First-principles data

GaLuO₃ (gallium lutetium oxide) (space group Cm) by WC (remark: doubtful: it includes the strain energy of another functional's geometry) -> formation energy per atom -2.73 eV atom⁻¹
Hf2ZrCN (space group R3m) by r²SCAN -> formation energy per atom -1.24 eV atom⁻¹
In₃GaTe₄ (indium gallium telluride) (space group I4̄2m) by LDA -> formation energy per atom -0.24 eV atom⁻¹
alpha-PbF₂ by rVV10 (remark: doubtful: it includes the strain energy of another functional's geometry) -> formation energy per atom -2.53 eV atom⁻¹; vs experimental value: formation enthalpy -2.294 eV/atom (orthorhombic)
Y₂Sc₂Ga₃N₇ (yttrium scandium gallium nitride) (space group Imm2) by GGA-PBEsol -> formation energy per atom -1.08 eV atom⁻¹
I2 Li4 Pb1 Se2 (space group P4/mmm) by GGA-PBE -> formation energy per atom -1.03 eV atom⁻¹
Br2 Cl4 Li1 Na5 (space group C2) by r2SCAN+D3(BJ) (remark: doubtful: it includes the strain energy of another functional's geometry) -> formation energy per atom -2.08 eV atom⁻¹
In4Se3S (space group Pm) by PBE+D3(BJ) -> formation energy per atom -0.50 eV atom⁻¹